Computed values

Task: estimate the r2SCAN+rVV10 result for monoclinic (P21/c) Hf0.5Zr0.5O2 with Y on 6.25% of the cation sites and compensating vacancies on 1.56% of the O sites (clamped to the polar phase's (111) plane at +1% biaxial strain, in its own lowest orientation, one quasi-random Hf15Zr15Y2O63 cell) (remark: the monoclinic phase is strongly distorted).
Answer: mean net Bader charge of Y 2.26 e, mean net Bader charge of Hf 2.73 e, mean net Bader charge of Zr 2.69 e and mean net Bader charge of O -1.36 e